HgZnS2 in P2 | PET-OMAD-S+D3(BJ) (machine-learned potential) | bulk modulus B_0 76 GPa
Sr3LaSi8 in C222 | MACE-MPA-0 (machine-learned potential) | bulk modulus B_0 63 GPa
Al₂Ga₄N₃P₃ in P3m1, #156 | PET-OMat-S (machine-learned potential) | bulk modulus B_0 106 GPa
Ta₂RbKO₆ in C2/m, #12 | SevenNet-l3i5 (machine-learned potential) | bulk modulus B_0 65 GPa
Hf2Sn2Se7S in Cm | MACE-MPA-0+D3(BJ) (machine-learned potential) | bulk modulus B_0 25 GPa
NiPtCo in Imm2, #44 | EAM (force field) | bulk modulus B_0 205 GPa
Sn₅GeSi₂ in I4̄2m, #121 | PET-OMat-S (machine-learned potential) | bulk modulus B_0 44 GPa
FeTaSc in Fmmm, #69 | MACE-MPA-0 (machine-learned potential) | bulk modulus B_0 130 GPa
MgSr₇ in P6̄m2, #187 | PET-OMat-S (machine-learned potential) | bulk modulus B_0 12 GPa
ZrCdY₂O₆ in P2₁/c, #14 | DFT (PBE) | bulk modulus B_0 99 GPa
In2Ga2PSbAs2 in C2 | PET-MAD-S 1.6+D3(BJ) (machine-learned potential) | bulk modulus B_0 59 GPa
Ni₂Co₃Ir in P3̄m1, #164 | PET-OMat-S (machine-learned potential) | bulk modulus B_0 219 GPa
MoTaC₂ in P6̄m2, #187 | PET-OMAD-S (machine-learned potential) | bulk modulus B_0 299 GPa
GeCr₂SiTe₆ in R3, #146 | MACE-MPA-0+D3(BJ) (machine-learned potential) | bulk modulus B_0 29 GPa
Sn₂Mg₄SiGeN₈ in P1, #1 | SevenNet-0 (machine-learned potential) | bulk modulus B_0 137 GPa
ZnMgO₂ in P4̄m2, #115 | DFT (PBE) | bulk modulus B_0 121 GPa
TiZrS₂Se₂ in P3̄m1, #164 | DFT-LDA | bulk modulus B_0 50 GPa
MoCoB in P-62m | MACE-MPA-0 (machine-learned potential) | bulk modulus B_0 337 GPa
Ni₂GeSi in Pmn2₁, #31 | MACE-MPA-0 (machine-learned potential) | bulk modulus B_0 148 GPa
MoWTaP₃ in Amm2, #38 | DFT (PBEsol) | bulk modulus B_0 236 GPa
As₂SeS₂ in Cm, #8 | rev-vdW-DF2 | bulk modulus B_0 32 GPa
NbHfC₂ in P6̄m2, #187 | PET-MAD-S 1.6 (machine-learned potential) | bulk modulus B_0 228 GPa
GaTlAu in Imma, #74 | PET-OMAD-S (machine-learned potential) | bulk modulus B_0 67 GPa
Zr₄GeC₃ in P4̄3m, #215 | PET-MAD-S 1.6 (machine-learned potential) | bulk modulus B_0 131 GPa
Ga₂AlInO₆ in Cm, #8 | SevenNet-0 (machine-learned potential) | bulk modulus B_0 145 GPa
VTaC in P3m1, #156 | DFT (PBE) | bulk modulus B_0 234 GPa
NbTa₂C₃ in P3̄m1, #164 | DFT-LDA | bulk modulus B_0 352 GPa
Al₂Ga₃InP₆ in P1, #1 | GFN1-xTB (tight binding) | bulk modulus B_0 71 GPa
Zn₄CdS₄Te in R3m, #160 | DFT (PBE) | bulk modulus B_0 58 GPa
Cd4Te3S in P-43m | Stillinger-Weber (force field) | bulk modulus B_0 46 GPa
TaSi in Fm3̄m, #225 | MACE-MPA-0 (machine-learned potential) | bulk modulus B_0 114 GPa
SnGeSi6O16 in C2/m | rigid-ion Morse (force field) | bulk modulus B_0 293 GPa